compound & space group & method & enthalpy of formation [eV per atom] \\
\hline
MgWPt2 & P4/mmm & GGA-PBEsol & -0.51 \\
PtRuAl2 & Fm-3m & GGA-PBEsol & -0.89 \\